compound; space group; system; lab value; functional; remark; result
cubic Lu₂BaO₄; Fd3̄m; -; -; r2SCAN+D3(BJ)-ATM; -; computed band gap E_g 3.4 eV
trigonal Hf₄S₃Se₃Te₂; P3m1; -; -; r2SCAN+rVV10; -; B_0 33 GPa
rhombohedral AlSc₂K₃Sb₃H₃; R3; on the lattice of Rb3Sc2AlSb3H3; -; GGA-PBEsol; -; "lowest optical phonon frequency at Γ (imaginary shown as negative) 30.76 cm⁻¹; mean clamped-ion dielectric constant 6.571; n_avg (long-wavelength limit, mean over directions) 2.563"
In4NAs3; Pmm2; -; -; optB88-vdW; -; computed band gap E_g 0.0 eV
monoclinic ZnSr₂I₆; C2/m; -; -; HSE; -; computed band gap E_g 3.0 eV
SbSO; I4/mmm; +1% uniaxial strain along [110]; -; r²SCAN; without LO-TO splitting; highest optical phonon frequency at Γ 522 cm⁻¹
BaCu2BP; I4mm; -; -; GGA-PBEsol; -; B_0 77 GPa
Nb3CoAl3Ga2; P-62m; -; -; r²SCAN; -; "average DOS within approximately ±0.2 eV of the Fermi level 0.510 states/eV per atom; spin polarization near the Fermi level -16.26 %; maximum local spin moment 0.956 μB"
tetragonal MnAl (manganese aluminum); P4/mmm; -; MnAl (τ, P4/mmm): ordered moment 1.94 μB (for Mn); BEEF-vdW; -; "average DOS within approximately ±0.2 eV of the Fermi level 0.993 states/eV per atom; mean Fermi speed 2.601 10⁵ m/s; spin polarization near the Fermi level -76.08 %; maximum local spin moment 1.913 μB"
tetragonal AlAuSe₂; P4₂/m; on the lattice of AgAlSe2; -; GGA-PBEsol; -; computed band gap E_g 2.4 eV
diamond cubic tin; -; +2% biaxial strain in the (111) plane; -; optB88-vdW; -; "average DOS within approximately ±0.2 eV of the Fermi level 0.114 states/eV per atom; strain energy 6.620 meV per atom; average in-plane stress (σ_xx + σ_yy)/2 (tensile > 0) 1.455 GPa"
AgPN2; I-42d; -; -; r²SCAN; -; "lowest optical phonon frequency at Γ (imaginary shown as negative) 97.23 cm⁻¹; mean clamped-ion dielectric constant 5.516; n_avg (long-wavelength limit, mean over directions) 2.349; linear birefringence (e-ray index minus o-ray index) -0.056"
monoclinic Cu₅Pt; P2/m; -; -; r²SCAN; -; V/N 12 Å3/atom
monoclinic HfSe₂ (hafnium diselenide); P2₁/c; -; -; SevenNet-0+D3(BJ) (machine-learned potential); -; E_form -1.3 eV atom⁻¹
trigonal MgSrO₂; P3₁21; -; -; r²SCAN; -; "lowest optical phonon frequency at Γ (imaginary shown as negative) 63.76 cm⁻¹; mean clamped-ion dielectric constant 3.128; n_avg (long-wavelength limit, mean over directions) 1.769; linear birefringence (e-ray index minus o-ray index) 0.010"
rhombohedral AlScN₂; R3m; -; -; GGA-PBEsol; without LO-TO splitting; highest optical phonon frequency at Γ 763 cm⁻¹
TiNbC; R-3m; -; -; GGA-PBEsol; -; lowest optical phonon frequency at Γ (imaginary shown as negative) -42.13 cm⁻¹
monoclinic AuTlI₂; C2/m; -; -; SCAN+rVV10; -; harmonic mean of the directional hole effective masses 0.481 m0
hexagonal CuAu; P6̄m2; -; CuAu (phase not stated): formation enthalpy -4.46 kcal/mol (298.15 K); LAK; -; E_form 0.0 eV atom⁻¹
tetragonal Y₄N₃; I4/mmm; -; -; r²SCAN; -; V/N 17 Å3/atom
rhombohedral Bi₂S₂Se; R3̄m; -; -; rev-vdW-DF2; -; E_form -0.4 eV atom⁻¹
TiSTe; P-3m1; -3% biaxial strain in the (0001) plane; -; HSEsol; -; average DOS within approximately ±0.2 eV of the Fermi level 0.329 states/eV per atom
monoclinic BiCaS₂Br; C2/m; +1% biaxial strain in the (010) plane; -; GGA-PBEsol; -; static ε_r 20
BaSrTiNbO6; F-43m; -; -; OFR2; -; average DOS within approximately ±0.2 eV of the Fermi level 0.214 states/eV per atom